## freestanding (111)-oriented nonpolar Pbcn ZrO₂ thin film with a thickness of 5 cation layers, 1 adsorbed HF per face per 48 Å² surface unit cell, indices based on a 5.0 × 5.6 × 5.2 Å unit cell
r²SCAN+rVV10 results
remark: not checked against measurements; the Pbcn crystal isn't quite a minimum; it may have no barrier to the lower form; sensitive to the arrangement of H; only metastable; the k-mesh can miss a band edge
χ (from bulk CBM, face with higher E_vac): 2.78 eV
bulk-based EA of the surface with the lower E_vac: 2.22 eV

## a free-standing (111) film of 4 cation layers cut from polar orthorhombic (Pca21) Hf0.5Zr0.5O2, polar axis c, Hf and Zr in alternate planes, with 4 H2O taken up on each face and 1 × (H⁺ taken off on the positive face and H⁺ added on the negative face) per 45 Å² cell
r²SCAN+rVV10 results
remark: not checked against measurements; some molecules are loosely bound and turn easily; sensitive to the arrangement of H; the k-mesh can miss a band edge
depth of the conduction band minimum below the vacuum level of the positive polar face: 1.75 eV

## a free-standing (111) film of 5 cation layers cut from cubic (fluorite, Fm-3m) CeO2, in-plane lattice relaxed, with areas as cut, bare
one-shot HSE06 on r²SCAN+rVV10 orbitals and geometries results
remark: not checked against measurements; one-shot gaps come out too wide in this compound; the k-mesh can miss a band edge
electron affinity averaged over both surfaces: 2.82 eV
calculated bandgap (counting any surface states): 4.50 eV

## free-standing (110)-cut membrane of rutile-structured TiO₂ (P42/mnm) comprising 6 cationic layers, bare 2×1 supercell of 38 Å² with 1 Ce substituting for Ti, dopants in cation layer 2 from the surface
one-shot HSE06 on r²SCAN+rVV10 orbitals and geometries results
remark: not checked against measurements; one-shot gaps come out too wide in this compound; the k-mesh can miss a band edge
electron affinity E_ea of the film face nearer the dopant atoms: 4.72 eV
electron affinity of the far surface: 4.33 eV
calculated bandgap (counting any surface states): 3.96 eV

## free-standing (110)-cut membrane of rutile-structured TiO₂ (P42/mnm) comprising 6 cationic layers, 1 Zn_Ti and 1 V_O in a bare 2×1 cell of 38 Å², dopants in the first subsurface cation layer
one-shot HSE06 on r²SCAN+rVV10 orbitals and geometries results
remark: not checked against measurements; one-shot gaps come out too wide in this compound; the k-mesh can miss a band edge
electron affinity E_ea of the film face nearer the dopant atoms: 4.83 eV
electron affinity of the far surface: 4.35 eV
calculated bandgap (counting any surface states): 3.90 eV